When trigonal HgZn2S2Se [P3m1, No. 156] is calculated with HISS+SOC, the calculated smallest direct gap is 1.945 eV and the harmonic mean of the directional hole effective masses is 0.346 mₑ.

We ran HSE06 hybrid DFT on monoclinic Ag2HgSiSeTe3 [Cm, No. 8] and found that its calculated smallest direct gap is 0.852 eV.